According to PBEsol ΔSCF on r2SCAN+rVV10 geometries, a Br atom (in Br2Ti; bonded to Ti; accepting an H bond from O; one of 2 alike) of the adsorbed product of the step O-H* + O-TiBr3* → (O)2TiBr2* + HBr (earlier: TiBr4 binds at O-H and loses Br as HBr) on anatase TiO2(001) hydroxylated to 4.7 terminal OH groups/nm² (coverage 0.78 per nm²) (remark: not checked against measurements; the real surface's full reconstruction is left out; the product may have lower forms) has a Br 3d5/2 binding energy shift relative to Br bonded to Ti in gas-phase TiBr4 of -1.35 eV.

At the HSE06 ΔSCF on r2SCAN+rVV10 geometries level, a Br atom (bonded to Hf; Br-Hf 2.56 Å; one of 2 alike) of intact adsorbed HfBr4 on OSiMe3- and OH-terminated amorphous SiO2 (2.1 and 2.1 per nm², respectively) (coverage 0.69 per nm²) (remark: not checked against measurements; one small patch, and a learned potential made the glass; the surface is metastable, as it has a lower form) shows a Br 3d5/2 binding energy shift relative to Br bonded to Hf in gas-phase HfBr4 of -2.81 eV.

At the r2SCAN ΔSCF on r2SCAN+rVV10 geometries level, a Br atom (in Br3Si; bonded to Si) of reacted SiBr4 (split into Br3Si (on Hf and O) and Br (on Hf)) on clean m-HfO2(-111) (coverage 0.76 per nm²) (remark: not checked against measurements; other products may be lower) shows a Br 3d5/2 binding energy shift relative to Br bonded to Si in gas-phase SiBr4 of -0.62 eV, a Br 3d5/2 CLS in the initial-state approximation, relative to Br bonded to Si in isolated SiBr4 molecules of 0.25 eV and a final-state contribution to the Br 3d5/2 core-level shift relative to Br bonded to Si in gas-phase SiBr4 of -0.87 eV.

According to PBEsol ΔSCF on r2SCAN+rVV10 geometries, a Br atom (bonded to H, and to Al of the surface; donating an H bond to F) of intact adsorbed HBr on F-covered AlN(0001) (3 F per 4 topmost Al) (coverage 1.00 per nm²) (remark: not checked against measurements; the slab has an unscreened polarization field; at best metastable, as a reacted form is lower; a bond of the surface opens) has a Br 3d5/2 binding energy shift relative to Br bonded to H in gas-phase HBr of -0.58 eV.